CrPd2Au in P4/mmm, neutral Au-on-Pd antisite, 32-atom cell, from the pure elements
functional: PET-OMat-S (machine-learned potential)
E_form: 0.15 eV